First-principles data

[DFT-r2SCAN] PdAuSn8 [No. 21] (remark: doubtful: it includes the strain energy of another functional's geometry): energy of formation = -0.06 eV per atom